Computed values

AlInN4Sc2 in C2/m, -1.6% [100] uniaxial strain by PBEsol (remark: without LO-TO splitting) => ω_max(Γ) 654 cm^-1
Au2C2N2OS in Pm, biaxially strained by +3% in the (001) plane by r2SCAN+D3(BJ) (remark: without LO-TO splitting) => ω_max(Γ) 2256 cm^-1
B3N2P in I-4m2, external pressure of 20 GPa by PBEsol (remark: without LO-TO splitting) => ω_max(Γ) 1099 cm^-1
CaF2-type nickel disilicide, biaxially strained by +3.6% in the (111) plane by HSE12s (remark: without LO-TO splitting) => ω_max(Γ) 336 cm^-1